Calculated properties

| crystal | space group | functional | result |
|---|---|---|---|
| tetragonal Ta2PdB2 | P4/mbm | GGA-PBE | magnetic moment 0.00 Bohr magnetons per atom |
| hexagonal NaCuS | P63/mmc | r²SCAN | mass density 3.71 g cm⁻³; signed distance to the hull of all other phases (positive above) 12 meV/atom; crystal binding energy relative to isolated atoms 3.44 eV per atom |
| orthorhombic CsRaCl3 | Pnma | r²SCAN+rVV10 | volume per atom 36.5 Å³/atom |
| trigonal LiTlSe2 | P-3m1 | HSEsol | theoretical direct band gap 1.24 eV; bandgap calculated with spin–orbit coupling (SOC) 0.70 eV; mass density 7.02 g cm⁻³; signed distance to the hull of all other phases (positive above) 118 meV/atom |